DFT results

- InGaZnO$_{4}$ in a low-density amorphous state at 5.53 g/cm³, Ga atom (bonded to 4 O; 3.93 Å from the defect) at an O vacancy with one H 3.2 Å away (charge -1; as H on metal; the missing O was bonded to 3 In and 1 Ga; the metals nearest to the vacant site are Zn at 1.4 Å, In at 1.8 Å, In at 2.3 Å, Ga at 3.0 Å and Ga at 3.5 Å): HSE06 on r²SCAN geometries (remark: such values missed their lab check; a learned potential made the glass; metals trap two of the electrons, and in HSE06 such forms are almost never as stable as charge +1; includes a lasting rearrangement of the glass) ⁷¹Ga quadrupole coupling constant (C_Q) 19.7 MHz
- substitutional defect Mn_Pt in an unsupported 1T-PtSe$_{2}$ sheet one monolayer thick: dielectric-dependent range-separated hybrid r²SCAN (remark: depends on the cell's size; a charge is only barely stable; such values missed their lab check) (+1/0) level relative to the valence band maximum 0.12 eV, (+1/0) level's depth below the conduction band minimum 2.35 eV, (+1/0) transition level referenced to vacuum -6.32 eV